formula, case, functional, remark, E_mix (reference: FeS and FeSe sheets of the same type) [meV/atom]
Fe4Se3S, sheet, LDA, doubtful: the cell and its end members may not have kept one structure, -4.115